1. θ-Al2O3 [C2/m], Mg on Al's site next to interstitial H, charge +1, spin 1/2, on the Al site with 6 O at a mean 1.93 Å, about C1 symmetry, nucleus: Al with 4 O at 1.73 to 1.83 Å, 1.83 Å from the atom with the most spin: DFT-HSE06 (remark: HSE06, which gave the structure, may spread the hole too far) quadrupole coupling eQVzz/h of ²⁷Al 10.1 MHz, field-gradient asymmetry η 0.36, net spin on the atom (in its Voronoi cell) -0.003 electrons, net s spin on the atom (in its PAW sphere) -0.003 electrons, net p spin on the atom (in its PAW sphere) -0.005 electrons, net d spin on the atom (in its PAW sphere) 0.001 electrons
2. aluminium nitride, Y-on-Al substitution, charge +1, spin 1/2, about Cs symmetry, nucleus: Al with 4 N at 1.85 to 1.96 Å, 1.96 Å from the atom with the most spin: r2SCAN on HSE06 geometries quadrupole coupling eQVzz/h of ²⁷Al 10.5 MHz, net spin on the atom (in its Voronoi cell) -0.003 electrons
3. c-diindium trioxide, complex formed by an Al-on-In substitution and an Al-on-In substitution, charge +1, spin 1/2, on the In site with 6 O at a mean 2.18 Å and the In site with 6 O at a mean 2.19 Å, about C1 symmetry, nucleus: Al with 6 O at 1.88 to 2.13 Å, part of the defect, 1.88 Å from the atom with the most spin: DD-PBE0 on HSE06 geometries quadrupole coupling eQVzz/h of ²⁷Al -6.27 MHz, net spin on the atom (in its Voronoi cell) -0.011 electrons
4. monoclinic HfO2 [P21/c], Al on Hf's site next to interstitial Cu, charge -1, spin 1/2, about C1 symmetry, nucleus: Al with 5 O at 1.84 to 2.00 Å and 1 Cu at 2.53 Å, part of the defect, 2.53 Å from the atom with the most spin: DD-PBE0 on HSE06 geometries (remark: this charge is never the stable one) quadrupole coupling eQVzz/h of ²⁷Al 6.79 MHz, net spin on the atom (in its Voronoi cell) 0.000 electrons